crystal & space group & case & method & remark & specific surface energy [J m-2] & experimental value \\
\hline
(10-11) Li2BaMg(PO4)2 surface & No. 147 & - & r2SCAN & - & 0.84 & - \\
(20-1) Sr2CaSi2N2 surface & No. 11 & - & r2SCAN & - & 0.84 & - \\
dimorphite (As4S3) & - & (430)-oriented surface & r2SCAN+rVV10 & - & 0.16 & - \\
(101) ZnSiAsP surface & No. 24 & - & r2SCAN & - & 0.95 & - \\
(411) Fe7Ir surface & No. 229 & - & r2SCAN & - & 2.65 & - \\
Pt & Fm-3m & (111) surface & r2SCAN & - & 1.68 & Pt (Fm-3m): mean surface energy = 2.28 J/m² (at the melting point) \\
(101) AcHf2N3 surface & No. 71 & - & r2SCAN & - & 1.45 & - \\
BaSrTi2O6 & P4/mmm & (001) surface & r2SCAN & - & 1.11 & - \\
(101) Hg2GeSiAs4 surface & No. 82 & - & PBEsol & - & 0.56 & - \\
Sc2MgSi2 & P4/mbm & (310) surface & r2SCAN & - & 1.48 & - \\
(101) NdRhCu surface & No. 74 & - & r2SCAN & perhaps lowered by a distortion & 1.36 & - \\
(10-14) corundum-type In2O3 surface & No. 167 & - & r2SCAN+rVV10 & - & 1.72 & - \\
(10-10) HoScOs surface & No. 189 & - & r2SCAN & - & 1.27 & - \\
(11-20) ZnIn4P4S surface & No. 160 & - & r2SCAN & - & 0.65 & - \\
(111) Ta2BC surface & No. 63 & - & r2SCAN & - & 2.27 & - \\
(023) YSc2S4 surface & No. 63 & - & r2SCAN & - & 0.73 & - \\
NdSb2 & Cmce & (112) surface & r2SCAN+rVV10 & - & 0.83 & - \\
(131) Sc5SiSe5 surface & No. 8 & - & r2SCAN & - & 0.62 & - \\
(010) Sc3Ni3Zn surface & No. 63 & no spin & r2SCAN & - & 1.58 & - \\
Hf2Co & I4/mcm & (321) surface & r2SCAN & - & 2.18 & - \\
(010) TiSnO4 surface & No. 35 & - & r2SCAN & - & 0.98 & - \\
(0001) CrTi3Te6 surface & No. 148 & - & r2SCAN & - & 0.35 & - \\
GeAs4Te7 & P-3m1 & (0001) surface & r2SCAN+D4 & - & 0.14 & - \\
NaAuF4 & I4/mcm & (100) surface & r2SCAN & - & 0.24 & - \\